Simulation summary

β-niobium monohydride by HSE06 → theoretical energy band gap 0.00 eV
cadmium cyanamide [R$\bar{3}$m], biaxially strained by +1% in the (0001) plane, cell otherwise fixed by MN12-SX → theoretical energy band gap 3.21 eV
InYAl intermetallic [P6$_{3}$/mmc] by HSEsol+SOC → theoretical energy band gap 0.00 eV
ZnBeSTe [R3m], -0.8% [0001] uniaxial strain by DD-RSH-CAM → theoretical energy band gap 1.97 eV